Simulation summary

r2SCAN shifted to the HSE06 gap predicts that La2Ag2O2SeS [P4mm] has a refractive index at 589 nm (across c) of 2.71 and a refractive index at 589 nm (along c) of 2.70.
r2SCAN+U shifted to the HSE06 gap gives monoclinic GaTiF₅ [C2/c] a refractive index at 589 nm (at 6° from c) of 1.76, a refractive index at 589 nm (along b) of 1.83 and a refractive index at 589 nm (nearly perpendicular to the bc plane) of 1.89.
r2SCAN shifted to the HSE06 gap predicts that K3NpO4 [P2/c] has a refractive index at 589 nm (at 9° from a) of 1.74, a refractive index at 589 nm (along b) of 1.86 and a refractive index at 589 nm (nearly perpendicular to the ab plane) of 1.89.
r2SCAN+U shifted to the HSE06 gap gives tetragonal BiCrSbO₆ [P4₂nm] a refractive index at 589 nm (across c) of 1.23 and a refractive index at 589 nm (along c) of 2.74.